DFT results

Li2BaAl2O2N2 (space group P4/m, No. 83) by r2SCAN => G 69 GPa, elastic modulus 169 GPa
sodium disilicate (space group P2/c, No. 13) by HSE06 => theoretical minimum direct energy gap 6.47 eV
Ac3Cu4Si4 (space group Pmmn, No. 59) by r2SCAN => mean atomic volume 21.0 Å³/atom
Bi2Se2S (space group Pnma) by r2SCAN+D4 => theoretical density 7.25 g/cm^3, ΔE vs. competing phases 13 meV per atom
AgGa6Br6Cl5 (space group P1, No. 1) by rev-vdW-DF2 => ΔEf -0.81 eV/atom
Ti5N6 (space group Cmmm, No. 65) by r2SCAN => theoretical density 4.90 g/cm^3, cohesive energy 6.41 eV/atom, DOS at the Fermi level 0.323 per eV per atom
CuAl2PN4 (space group I-42m, No. 121) by r2SCAN => mean atomic volume 9.9 Å³/atom
Cu3Ga4Al7O18 (space group C2/m) by r2SCAN, averaged at 300 K, over all directions => direction-averaged hole mass 3.50 m0
MgCoPt2 (space group I4/mmm, No. 139) by r2SCAN => theoretical density 13.61 g/cm^3, cohesive energy 4.92 eV/atom, DOS at the Fermi level 0.406 per eV per atom
La15MoO16Se4S8 (space group Pmm2, No. 25) by r2SCANh (remark: the magnetic order is undecided) => maximum atomic magnetic moment μ_max 1.55 μB, μ_0M_s 0.04 T
C14 ScFe2 (space group P6_3/mmc, No. 194) by r2SCAN => theoretical density 5.93 g/cm^3, ΔE vs. competing phases 18 meV per atom, cohesive energy 4.60 eV/atom, DOS at the Fermi level 0.69 per eV per atom
Ba2RhH6 (space group I4/mmm), (114) surface by r2SCAN => surface energy per unit area 0.56 J m⁻²
CaMgPd (space group Pnma) by r2SCAN => theoretical density 4.23 g/cm^3, ΔE vs. competing phases -22 meV per atom, cohesive energy 3.23 eV/atom, DOS at the Fermi level 0.40 per eV per atom
Mn3Al2Si4 (space group C2) by r2SCAN => mean atomic volume 11.8 Å³/atom
Cs2CaPt2 (space group Ibam, No. 72) by r2SCAN+rVV10 => ΔEf -0.24 eV/atom
TiTa2W3Re4 (space group R-3m, No. 166) by r2SCAN => theoretical density 18.00 g/cm^3, ΔE vs. competing phases 42 meV per atom, cohesive energy 7.79 eV/atom, DOS at the Fermi level 0.35 per eV per atom
aluminum tantalate (space group P2/c, No. 13) by r2SCAN => theoretical density 7.50 g/cm^3, ΔE vs. competing phases 9 meV per atom, cohesive energy 7.00 eV/atom; vs measured: AlTaO4 (alumotantite, Pbcn): density 7.47 g/cm³
lead(II) oxide (space group Ibam, No. 72) by r2SCAN+rVV10 => theoretical density 9.61 g/cm^3, ΔE vs. competing phases 6 meV per atom, cohesive energy 4.24 eV/atom; vs measured: PbO (phase not stated): cohesive energy 661.5 kJ/mol (298.15 K, atomisation enthalpy at 298 K); PbO (α, P4/nmm): density 9.13 g/cm³
KY2Zr3N6 (space group P-3m1, No. 164) by r2SCAN+rVV10 => mean atomic volume 13.8 Å³/atom
Zn2Si5O12 (space group C2, No. 5) by r2SCAN => net magnetization 0.00 Bohr magnetons per atom
TaNi5PtTe2 (space group C2/m, No. 12) by r2SCAN => bulk modulus B0 112 GPa
Sr4ScAlO6Cl2 (space group Pmma, No. 51) by r2SCAN+rVV10 => mean atomic volume 15.6 Å³/atom
YbCoGe2 (space group Cmcm, No. 63), (111) slab, spin-paired calculation by r2SCAN => work function Φ 3.87 eV
(As4SeS2)(As4S3)2 (space group Cm, No. 8) by r2SCAN+rVV10 => net magnetization 0.00 Bohr magnetons per atom